{"formula": "Cu6SeS2", "sg": "P41212", "xc": "HSE06", "calculated least direct gap [eV]": 1.71}